Calculated properties

| Crystal | System | Functional | Shortest Hf–O bond length [Å] | Largest bonded Hf–O distance [Å] | Hf–F bond length to the adsorbate [Å] |
|---|---|---|---|---|---|
| pristine (-111) facet of m-HfO$_2$ | surface Hf atom (bonded to 6 O, and to F of the adsorbate; 0.9 Å below the adsorbate-free surface's top heavy atom; one of 2 alike) beside intact adsorbed octafluorocyclobutane, 0.76 nm⁻² coverage | r²SCAN+rVV10 | 1.97 | 2.26 | 2.66 |